Calculated properties

## La<sub>6</sub>CS<sub>5</sub> (C2/m)
r2SCAN meta-GGA results
interband ε<sub>2</sub> averaged over 800–2500 nm: 6.3

## HfRu<sub>6</sub>Ga<sub>5</sub> (Cmmm)
r2SCAN meta-GGA results
interband ε<sub>2</sub> averaged over 800–2500 nm: 23

## YGa<sub>2</sub>Al (P4/mmm)
r2SCAN meta-GGA results
interband ε<sub>2</sub> averaged over 800–2500 nm: 21

## Ba<sub>2</sub>Ge<sub>2</sub>Bi (Cmmm)
r2SCAN+rVV10 results
interband ε<sub>2</sub> averaged over 800–2500 nm: 18

## LaNi4Al8 (I4/mmm)
r2SCAN meta-GGA results
interband ε<sub>2</sub> averaged over 800–2500 nm: 37

## ZrPd<sub>14</sub>In (P4/mmm)
r2SCAN meta-GGA results
interband ε<sub>2</sub> averaged over 800–2500 nm: 48

## WMnCo2 (P4/mmm)
r2SCAN meta-GGA results
interband ε<sub>2</sub> averaged over 800–2500 nm: 21

## Ba<sub>3</sub>Pd<sub>2</sub>As<sub>2</sub> (Immm)
r2SCAN+rVV10 results
interband ε<sub>2</sub> averaged over 800–2500 nm: 7.7